Compound	Case	Functional	Remark	Largest depth attained by Ar along the inward normal from the uppermost host atom (negative above it) [angstrom]	Projectile–Cl distance of closest approach [angstrom]	Projectile–O distance of closest approach [angstrom]	Projectile–Si distance of closest approach [angstrom]	Highest single-atom silicon recoil energy in the target [eV]	Highest single-atom oxygen recoil energy in the target [eV]
α-quartz SiO2(0001) bearing 9.7 nm⁻² geminal silanols, OH-to-Cl exchanged at 9.7 nm⁻²	one impact of a neutral 50 eV Ar atom, θ = 0°, impact point 0.1 Å from the uppermost Si atom, impact parameter 1.31 Å to an Cl at +1.5 Å and 0.10 Å to an Si at 0 Å relative to the top, T_s = 0 K	r²SCAN molecular dynamics	one trajectory, not a mean	-0.97	1.73	1.95	1.58	3.73	3.45